Calculated properties

Calculations on a film of tetragonal InGaAs₂(001) [zincblende (100)] on rhombohedral SrCN₂(011̄2) with r²SCAN+rVV10 with HSE06 band edges yield a valence offset (film less substrate) of 2.25 eV and a conduction offset (film less substrate) of -1.60 eV.
With r²SCAN+rVV10 with HSE06 band edges, we obtain for a film of trigonal BaSb₂O₆(101̄2) on trigonal CaSb₂O₆(101̄2) a valence offset (film less substrate) of -0.168 eV and a conduction offset (film less substrate) of -0.107 eV.